DFT results

B3LYP-D4/C-PCM with no outer waters gives the [Ru(CH₂N₅)(OH)(H₂O)₄] species in an aqueous medium (octahedral, singlet, ligand bound by 1 ring N; ligand, in any protonation state: 5-aminotetrazolate) a distance from the Ru center to the ligand's coordinated ring nitrogen of 1.983 Å, a Ru–OH distance of 2.065 Å, a shortest Ru–OH2 bond length of 2.156 Å and a longest Ru–water bond distance of 2.212 Å.